Calculated properties

Compound, System, Theory, Remark, Rh-C distance in the transition state (breaking bond) [Å], Magnitude of the transition state's imaginary frequency (rigid slab) [cm-1], Net Bader charge on the adsorbate in the transition state [e], Zero-point correction to the forward barrier [eV]
the reaction Rh(CH2CHCHCH2)(Cp)* → Rh(Cp)* + CH2CHCHCH2* on Rh(111) precovered with 1.9 (Cp) per nm², 1.57 nm² cell, rev-vdW-DF2, "the barrier may be too high, as the path starts above the reactants' lowest state; DFT didn't follow the whole path", 2.09, 68, -0.19, -0.08